Simulation summary

formula & symmetry & system & theory & CBM depth below vacuum [eV] \\
\hline
(11$\bar{2}$0)-oriented ordered Mg$_{0.5}$Zn$_{0.5}$O surface & P3m1 & 9.8 Å thick layer & DFT (PBE) & 3.58 \\
(010)-oriented YCN surface & C2/m & 5.6 Å thick layer & hybrid DFT (HSE06) & 1.95 \\
(11$\bar{2}$0)-oriented SnGe$_2$SeTe$_2$ surface & P3m1 & 6.3 Å thick layer & PW91 & 4.29 \\
(100)-oriented orthorhombic magnesium silicon nitride surface & - & 13.2 Å thick layer & DFT (PBE) & 2.50 \\